HfTiN₂S (I4mm, no. 107) | AM05 | ΔHf -1.6 eV per atom
Ga2Se5 (C2/m) | rVV10 | ΔHf -0.4 eV per atom
GeSb₃ (R3̄m, no. 166) | PBEsol | ΔHf 0.1 eV per atom
Mg₂CdTi₃Ru₃Ir₃ (Imm2, no. 44) | PBEsol | ΔHf -0.4 eV per atom
Hf2B3C (Imm2) | HSE06 | ΔHf -0.7 eV per atom
CaZnF₅ (C2/c, no. 15) | HSE06 | ΔHf -2.6 eV per atom
Hf₄AlC₂Te (P6̄m2, no. 187) | r2SCAN | ΔHf -0.8 eV per atom
Ti₂MoAlC₂ (P3m1, no. 156) | r²SCAN+rVV10 (remark: doubtful: it includes the strain energy of another functional's geometry) | ΔHf -0.7 eV per atom